Formula	Symmetry	Functional	Remark	Result
MgZnTe₂	Pmn2₁	r2SCAN meta-GGA	signs depend on the cell's orientation	second-harmonic coefficient (d33) -29.8 pm/V; second-harmonic coefficient (d31) 13.9 pm/V; second-harmonic coefficient (d32) 11.0 pm/V
SnP₂S₆	R3	r2SCAN meta-GGA	signs depend on the cell's orientation	second-harmonic coefficient (d22) 25.4 pm/V; second-harmonic coefficient (d33) -15.1 pm/V; second-harmonic coefficient (d11) 1.48 pm/V; second-harmonic coefficient (d31) 0.71 pm/V
Ca₂ZnAsP	Cmc2₁	r2SCAN meta-GGA	signs depend on the cell's orientation	second-harmonic coefficient (d33) -20.4 pm/V; second-harmonic coefficient (d32) -6.60 pm/V; second-harmonic coefficient (d31) 2.68 pm/V
CdBeSe2	Pna21	r2SCAN meta-GGA	signs depend on the cell's orientation	second-harmonic coefficient (d33) -19.7 pm/V; second-harmonic coefficient (d32) 9.74 pm/V; second-harmonic coefficient (d31) 5.43 pm/V
Bi₂TiO₅	Cmc2₁	r2SCAN meta-GGA	signs depend on the cell's orientation	second-harmonic coefficient (d32) -3.26 pm/V; second-harmonic coefficient (d33) 3.16 pm/V; second-harmonic coefficient (d31) -2.52 pm/V
YGaS₃	Ama2	r2SCAN meta-GGA	signs depend on the cell's orientation	second-harmonic coefficient (d33) -11.3 pm/V; second-harmonic coefficient (d31) 10.9 pm/V; second-harmonic coefficient (d32) 1.69 pm/V
AgInSiS₄	I4̄	r2SCAN meta-GGA	signs depend on the cell's orientation	second-harmonic coefficient (d31) 24.3 pm/V; second-harmonic coefficient (d14) -14.6 pm/V
YBiO₃	R3c	r2SCAN meta-GGA	signs depend on the cell's orientation	second-harmonic coefficient (d31) 7.94 pm/V; second-harmonic coefficient (d33) 6.25 pm/V; second-harmonic coefficient (d22) 3.76 pm/V
BaCaMgSbAs	Cmc21	r2SCAN meta-GGA	signs depend on the cell's orientation	second-harmonic coefficient (d31) -15.7 pm/V; second-harmonic coefficient (d33) -14.7 pm/V; second-harmonic coefficient (d32) -0.69 pm/V
PS₃F	Pc	r2SCAN meta-GGA	signs depend on the cell's orientation	second-harmonic coefficient (d11) 37.8 pm/V; second-harmonic coefficient (d12) -3.27 pm/V; second-harmonic coefficient (d33) 2.42 pm/V; second-harmonic coefficient (d32) 1.88 pm/V; second-harmonic coefficient (d31) -1.69 pm/V; second-harmonic coefficient (d13) 0.13 pm/V
CaYAsSe	R3m	r2SCAN meta-GGA	signs depend on the cell's orientation	second-harmonic coefficient (d22) 23.9 pm/V; second-harmonic coefficient (d31) -8.51 pm/V; second-harmonic coefficient (d33) 1.27 pm/V
Zn₃CrN₄	Pmn2₁	r2SCAN meta-GGA	signs depend on the cell's orientation	second-harmonic coefficient (d33) -45.0 pm/V; second-harmonic coefficient (d32) 30.6 pm/V; second-harmonic coefficient (d31) 17.6 pm/V
Li₆O(PO₄)Cl	F4̄3m	r2SCAN meta-GGA	signs depend on the cell's orientation	second-harmonic coefficient (d14) -0.32 pm/V
KTbP₄O₁₂	P2₁	r2SCAN meta-GGA	signs depend on the cell's orientation	second-harmonic coefficient (d22) -0.27 pm/V; second-harmonic coefficient (d23) 0.24 pm/V; second-harmonic coefficient (d16) 0.10 pm/V; second-harmonic coefficient (d14) -0.09 pm/V
BaLaZnNbO₆	P1	r2SCAN meta-GGA	signs depend on the cell's orientation	second-harmonic coefficient (d22) -3.17 pm/V; second-harmonic coefficient (d12) -3.10 pm/V; second-harmonic coefficient (d33) 2.98 pm/V; second-harmonic coefficient (d31) -1.77 pm/V; second-harmonic coefficient (d11) 1.69 pm/V; second-harmonic coefficient (d23) 1.58 pm/V
BaSiTeO₆	P312	r2SCAN meta-GGA	signs depend on the cell's orientation	second-harmonic coefficient (d22) -2.87 pm/V